Calculated properties

CoAgPtNiAl4 (Pmm2) (2 + 2 superlattice) was studied in rVV10, where its volume equals 13.9 Å³ per atom.
Within DFT-PBEsol, ScTiRuCo (P4mm) is found to have a density of states within about 0.4 eV of the Fermi level of 0.509 states/eV per atom, a spin polarisation near the Fermi level of 5.62 % and a largest spin moment on one atom of 0.326 μB.